Calculated properties

TiAl (space group P4/mmm), S migration by the interstitial mechanism, at the highest saddle for diffusion in three dimensions, S next to 3 Al and 3 Ti, host Al displaced off the lattice sites by DFT-r2SCAN (remark: run without spin, though r2SCAN would give the crystal moments) → shortest S-Al interatomic distance 2.08 Å, shortest S-Ti interatomic distance 2.14 Å, S offset from the closest perfect-lattice Al position (a vacancy) 1.35 Å, site-to-site distance d for the S jump 2.31 Å
aluminum (Al) (space group Fm-3m), Cu-S pair (Cu on Al's site and S off-centre on a vacant Al site), 108-site supercell, pair separation 3.11 Å, lattice-site separation 2.82 Å, no common host neighbors, S coordinated by 3 Al by DFT-r2SCAN → shortest S-Al interatomic distance 2.35 Å, off-centre shift of sulfur relative to its lattice site 0.69 Å
S substituting for Sc at the Σ3 (112)[1-10] symmetric tilt grain boundary in L12 Al3Sc, 1.22 solute atoms/nm² by DFT-r2SCAN → nearest-neighbor S-Al distance (shortest) 2.40 Å, nearest-neighbor S-Sc distance (shortest) 2.56 Å, Bader-analysis charge state of the sulfur solute (negative = electrons gained) -1.65 e, change in grain boundary normal expansion with respect to the clean boundary 0.11 Å
S substituting for Al at the (101)[010] symmetric tilt grain boundary in θ-CuAl2, 1.08 solute atoms/nm² by DFT-r2SCAN (remark: a lower structure of the clean boundary exists) → nearest-neighbor S-Al distance (shortest) 2.34 Å, nearest-neighbor S-Cu distance (shortest) 2.69 Å, change in grain boundary normal expansion with respect to the clean boundary 0.08 Å